Calculated properties

[HSE06 on r2SCAN geometries] amorphous multicomponent oxide with In, Ga and Zn cations in a mole ratio of 4:1:1, In atom (bonded to 5 O at 2.05 to 2.23 Å), defect-free, melt-quenched sample 1 (remark: such values missed their lab check, which had only other elements; a learned potential made the glass; the sign means little, as η is near 1): quadrupole coupling C_Q of ¹¹⁵In = 324 MHz
[HSE06 on r2SCAN geometries] amorphous indium gallium oxide with an atomic In:Ga ratio of 3:1, In atom (bonded to 6 O; 3.86 Å from the defect) at interstitial H (charge -1; as a hydroxyl; nearest metals In at 2.6 Å, In at 2.7 Å, In at 2.8 Å, In at 2.9 Å and In at 3.1 Å) (remark: such values missed their lab check, which had only other elements; a learned potential made the glass; it may ionize in a larger cell; metals trap two of the electrons, and in HSE06 such forms are almost never as stable as charge +1): quadrupole coupling C_Q of ¹¹⁵In = 229 MHz
[r²SCAN] low-density amorphous InGaZnO4 (4.75 g/cm³), In atom (bonded to 5 O; 3.15 Å from the defect) at an O vacancy holding two H (charge 0; as two H on metals; the missing O was bonded to 2 In, 1 Ga and 1 Zn; nearest metals Zn at 2.0 Å, Ga at 2.4 Å, In at 2.5 Å, In at 2.5 Å and Ga at 3.3 Å) (remark: such values missed their lab check, which had only other elements; a learned potential made the glass; the sign means little, as η is near 1): quadrupole coupling C_Q of ¹¹⁵In = -75 MHz, field-gradient asymmetry η = 0.97
[HSE06 on r2SCAN geometries] amorphous indium gallium oxide with an atomic In:Ga ratio of 2:1, In atom (bonded to 6 O; 3.08 Å from the defect) at interstitial H (charge -1; as a hydroxyl; nearest metals In at 2.4 Å, In at 2.5 Å, In at 2.6 Å, Ga at 2.8 Å and In at 3.1 Å) (remark: such values missed their lab check, which had only other elements; a learned potential made the glass; the structure isn't a minimum in HSE06; it may ionize in a larger cell; metals trap two of the electrons, and in HSE06 such forms are almost never as stable as charge +1): quadrupole coupling C_Q of ¹¹⁵In = 248 MHz
[r²SCAN] amorphous multicomponent oxide with In, Ga and Zn cations in a mole ratio of 1:3:6, In atom (bonded to 5 O; 2.89 Å from the defect) at an O vacancy holding two H (charge 0; as two H on metals; the missing O was bonded to 1 Ga and 3 Zn; nearest metals Zn at 2.0 Å, Zn at 2.1 Å, Ga at 2.6 Å, Zn at 2.8 Å and Zn at 3.3 Å) (remark: such values missed their lab check, which had only other elements; a learned potential made the glass): quadrupole coupling C_Q of ¹¹⁵In = -237 MHz, field-gradient asymmetry η = 0.89
[r2SCAN with semicore states] amorphous multicomponent oxide with In, Ga and Zn cations in a mole ratio of 3:1:1, In atom (bonded to 6 O at 2.06 to 2.35 Å), defect-free, melt-quenched sample 2 (remark: such values missed their lab check, which had only other elements; a learned potential made the glass): quadrupole coupling C_Q of ¹¹⁵In = -274 MHz
[HSE06 on r2SCAN geometries] amorphous multicomponent oxide with In, Ga and Zn cations in a mole ratio of 4:2:3, In atom (bonded to 5 O; 3.37 Å from the defect) at an O vacancy (charge +2; the missing O was bonded to 3 In and 1 Ga; nearest metals In at 2.0 Å, In at 2.4 Å, In at 2.7 Å, Ga at 2.9 Å and In at 3.2 Å) (remark: such values missed their lab check, which had only other elements; a learned potential made the glass): quadrupole coupling C_Q of ¹¹⁵In = -272 MHz
[LAK on r2SCAN geometries] amorphous multicomponent oxide with In, Ga and Zn cations in a mole ratio of 10:1:1, In atom (bonded to 6 O at 2.11 to 2.31 Å), defect-free, melt-quenched sample 1 (remark: such values missed their lab check, which had only other elements; a learned potential made the glass; the sign means little, as η is near 1): quadrupole coupling C_Q of ¹¹⁵In = -120 MHz
[HSE06 on r2SCAN geometries] amorphous multicomponent oxide with In, Ga and Zn cations in a mole ratio of 1:1:2, In atom (bonded to 5 O; 3.41 Å from the defect) at interstitial H (charge +1; as a hydroxyl; nearest metals Zn at 2.5 Å, Zn at 2.6 Å, Zn at 2.6 Å, Zn at 2.9 Å and Zn at 3.0 Å) (remark: such values missed their lab check, which had only other elements; a learned potential made the glass; includes a lasting rearrangement of the glass): quadrupole coupling C_Q of ¹¹⁵In = -277 MHz
[LAK on r2SCAN geometries] amorphous In-Ga oxide (In:Ga = 1:1), In atom (bonded to 5 O; 2.62 Å from the defect) at an O vacancy holding two H (charge 0; as two H on metals; the missing O was bonded to 1 In and 2 Ga; nearest metals Ga at 1.9 Å, Ga at 2.0 Å, In at 2.2 Å, In at 3.5 Å and Ga at 3.7 Å) (remark: such values missed their lab check, which had only other elements; a learned potential made the glass): quadrupole coupling C_Q of ¹¹⁵In = -272 MHz
[HSE06 on r2SCAN geometries] amorphous multicomponent oxide with In, Ga and Zn cations in a mole ratio of 5:1:3, In atom (with a share of the trapped electrons; neighbours O at 2.10, 2.37 and 2.41 Å; nearest metal In at 3.01 Å; 1.69 Å from the defect) at an O vacancy (charge 0; the missing O was bonded to 3 In and 1 Zn; nearest metals In at 1.7 Å, In at 1.9 Å, Zn at 2.2 Å, In at 2.7 Å and In at 3.5 Å) (remark: such values missed their lab check, which had only other elements; a learned potential made the glass): quadrupole coupling C_Q of ¹¹⁵In = -397 MHz, field-gradient asymmetry η = 0.40
[HSE06 on r2SCAN geometries] a-In2O3, In atom (bonded to 5 O at 2.04 to 2.21 Å), defect-free, melt-quenched sample 2 (remark: such values missed their lab check, which had only other elements; a learned potential made the glass): quadrupole coupling C_Q of ¹¹⁵In = -81 MHz
[r2SCAN with semicore states] amorphous multicomponent oxide with In, Ga and Zn cations in a mole ratio of 5:1:6, In atom (bonded to 6 O at 2.10 to 2.31 Å), defect-free, melt-quenched sample 4 (remark: such values missed their lab check, which had only other elements; a learned potential made the glass): quadrupole coupling C_Q of ¹¹⁵In = 149 MHz
[LAK on r2SCAN geometries] amorphous multicomponent oxide with In, Ga and Zn cations in a mole ratio of 2:2:1, In atom (neighbours O at 2.15, 2.18, 2.18, 2.18 and 2.31 Å; H at 1.89 Å; nearest metal Ga at 3.02 Å; 1.89 Å from the defect) at interstitial H (charge -1; as H on metal; nearest metals In at 1.9 Å, In at 1.9 Å, Zn at 3.0 Å, Ga at 3.3 Å and In at 3.4 Å) (remark: such values missed their lab check, which had only other elements; a learned potential made the glass; usually not the lowest form at this charge): quadrupole coupling C_Q of ¹¹⁵In = 97 MHz, field-gradient asymmetry η = 0.28
[r2SCAN with semicore states] amorphous indium zinc oxide with an atomic In:Zn ratio of 1:3, In atom (bonded to 6 O at 2.14 to 2.31 Å), defect-free, melt-quenched sample 4 (remark: such values missed their lab check, which had only other elements; a learned potential made the glass): quadrupole coupling C_Q of ¹¹⁵In = -155 MHz
[HSE06 on r2SCAN geometries] amorphous indium zinc oxide with an atomic In:Zn ratio of 1:2, In atom (bonded to 4 O; 3.33 Å from the defect) at an O vacancy holding two H (charge +2; as one H on metal and a hydroxyl; the missing O was bonded to 2 In and 2 Zn; nearest metals Zn at 2.0 Å, In at 2.1 Å, In at 2.6 Å, Zn at 3.0 Å and Zn at 3.0 Å) (remark: such values missed their lab check, which had only other elements; a learned potential made the glass): quadrupole coupling C_Q of ¹¹⁵In = -154 MHz